Calculated properties

Calculations on the reaction Si2H6* → SiH3SiH2* + H* on Si-terminated ZrSi2(021) (axes c < a < b) with harmonic transition-state theory on rev-vdW-DF2 (remark: this method missed its lab check on barriers) yield a log10 of the backward rate constant in s⁻¹ (300 °C, per site at unit coverages) of 0.8 and a log10 of the reaction probability per collision from the gas (300 °C) of -0.2.